Fe3Si in Fm-3m | AM05 | N(E) within ~0.4 eV of EF: 0.928 states/eV per atom | near-EF spin polarization: 12.46 % | maximum spin magnetic moment on a single atom: 2.462 μB [experiment: ordered moment 2.3 μB (DO3, for Fe, B site, neutron diffraction)]
Co2PdPtNi5 in Cm | DFT-PBEsol | N(E) within ~0.4 eV of EF: 1.288 states/eV per atom | near-EF spin polarization: -63.71 % | G_VRH: 103.1 GPa | Hill-averaged Young's modulus: 269.1 GPa | highest Γ-point phonon frequency of the simulation cell: 267.5 cm⁻¹ | maximum spin magnetic moment on a single atom: 1.858 μB
HfNiP in Pnma | DFT-r2SCAN | N(E) within ~0.4 eV of EF: 0.467 states/eV per atom
TiS in P-6m2 | GFN1-xTB (tight binding) | N(E) within ~0.4 eV of EF: 2.779 states/eV per atom